First-principles data

When a Ge3SiS8(102) slab [P-4m2] is calculated with r2SCAN+rVV10, the surface energy is 0.58 J/m². We ran r2SCAN on a Re6OsIr(10-11) slab [P-6m2] and found that its surface energy is 3.67 J/m². We ran r2SCAN on a Zr2CoCuGe2(101) slab [I-42d] (no spin) (remark: may be polar) and found that its surface energy is 2.12 J/m². When the (31-2) surface of YSc2Zr2N5 [C2/m] is calculated with r2SCAN, the surface energy is 1.40 J/m². When a SrAlSi(10-11) slab [P-6m2] is calculated with r2SCAN, the surface energy is 0.74 J/m². We ran r2SCAN on a Mg3CdS4(100) slab [Pm-3m] and found that its surface energy is 0.45 J/m². We ran r2SCAN on an epsilon-Bi2O3(100) slab and found that its surface energy is 0.21 J/m². When a Mo2SiAs(20-21) slab [P-6m2] is calculated with PBEsol, the surface energy is 2.31 J/m². When the (21-31) surface of rhombohedral Lu6MoO12 [R-3] is calculated with r2SCAN, the surface energy is 1.03 J/m². We ran r2SCAN on a HfTaP2(10-14) slab [P63/mmc] and found that its surface energy is 1.04 J/m². When a BeSiP2(101) slab [P-4m2] is calculated with r2SCAN (remark: may be polar), the surface energy is 1.53 J/m². We ran r2SCAN+rVV10 on a Ga3AsS3(010) slab [Pmn21] and found that its surface energy is 0.73 J/m². When a TiWC2(20-21) slab [P63/mmc] is calculated with r2SCAN, the surface energy is 2.97 J/m². When a cubic KTaO3(100) slab is calculated with r2SCAN (remark: may be polar), the surface energy is 1.49 J/m². When an AgGa3(103) slab [Pmm2] is calculated with r2SCAN+rVV10, the surface energy is 0.76 J/m². We ran r2SCAN on an AgMgBeAlTe4(110) slab [I-4] and found that its surface energy is 0.58 J/m².